First-principles data

## amorphous In-Ga-Zn oxide (In:Ga:Zn = 1:3:2), O atom (neighbours Ga at 1.90 Å (which has 4 O), Ga at 2.04 Å (5 O), Zn at 2.05 Å (4 O); 2.38 Å from the defect) at an O vacancy (charge +2; the missing O was bonded to 2 In, 1 Ga and 1 Zn; nearest metals In at 2.1 Å, Ga at 2.2 Å, Zn at 2.5 Å, Zn at 3.6 Å and In at 3.6 Å), 1 eV broadening, energy scale calibrated to ZnO's measured peak
LAK with a full core hole on r2SCAN geometries results
remark: such values missed their lab check; a learned potential made the glass
O K-edge onset energy (σ = 0.25 Mb): 531.71 eV
absorption-weighted mean photon energy ⟨E⟩ at the O K edge from 528 to 548 eV: 538.13 eV
O K-edge XANES peak energy (peak 1 of 3): 533.7 eV
E_peak (O K-edge XAS, 2nd of 3 peaks): 536.2 eV
O K-edge XAS peak energy E_peak (3rd of 3): 544.4 eV

## intermediate in the aqueous cleavage of the Si-O bond of Si(OH)3-OB(OH)3⁻ (a cluster model of borosilicate glass) by OH⁻, 3 further explicit waters, etchant at 1 mol/L, associative path; at this point: adduct
B3LYP-D4/C-PCM results
remark: continuum solvation is poor at so high a charge
Si-O bond distance (bond to the leaving group): 1.662 Å

## single copper adatom on Co(0001) whose surface layer is a quarter Ti
transition-state theory on r2SCAN+rVV10 with RPBE's prefactor results
remark: not checked against measurements; the added element's arrangement is assumed
surface-diffusion hop rate per path, lowest-barrier direction, 25 °C: 260 s⁻¹
surface-diffusion hop rate per path, lowest-barrier direction, 100 °C: 27000 s⁻¹
surface-diffusion hop rate per path, lowest-barrier direction, 250 °C: 5.4e+06 s⁻¹
surface-diffusion hop rate per path, lowest-barrier direction, 400 °C: 1e+08 s⁻¹

## cubic CoSi2 (Fm-3m, #225), fluorite lattice, pulled along [110], free to deform laterally and in shear
RPBE results
true stress at 1% tensile strain: 1.89 GPa
true stress at 2.5% tensile strain: 4.94 GPa
true stress at 5% tensile strain: 10.2 GPa
true stress at 7.5% tensile strain: 15.1 GPa
true stress at 10% tensile strain: 19.3 GPa
true stress at 12.5% tensile strain: 22.3 GPa